| Formula | Space group | experiment | Theory | K_0 [GPa] |
|---|---|---|---|---|
| CuGe2P3 | Cc, #9 | CuGe2P3 (E1, F-43m): bulk modulus 86.7 GPa | r2SCAN+rVV10 | 93 |
| CaThV2O8 | C2/c, #15 | - | r2SCAN+U | 111 |
| Bi4CdS7 | P-3m1 | - | r2SCAN+rVV10 | 39 |
| LiLu2AgMg8S12 | C2, #5 | - | r2SCAN meta-GGA | 74 |
| Pb4Bi3 | I-43d, #220 | - | r2SCAN+rVV10 | 48 |
| Li2Cu9NiGa4S16 | I-42m, #121 | - | r2SCAN meta-GGA | 76 |
| Cu3AsO3 | I-43d, #220 | - | r2SCAN+U | 23 |
| Sc2B2N | R-3m, #166 | - | GGA-PBEsol | 203 |
| PaRe2Ge | Fm-3m, #225 | - | GGA-PBEsol | 219 |
| ZnSb2 | P41212, #92 | - | r2SCAN+rVV10 | 47 |
| LiO2 (lithium superoxide) | R-3m, #166 | - | r2SCAN meta-GGA | 62 |
| RhSnSbO6 | Cmmm, #65 | - | r2SCAN meta-GGA | 221 |
| Ho4CSe3 | Cmmm, #65 | - | r2SCAN meta-GGA | 93 |
| chalcopyrite CuGaTe2 | I-42d | bulk modulus 44 GPa (chalcopyrite) | r2SCAN+rVV10 | 58 |
| Ca4SnO5 | I4, #79 | - | r2SCAN+rVV10 | 105 |
| Lu3SiSe2 | Immm | - | r2SCAN meta-GGA | 80 |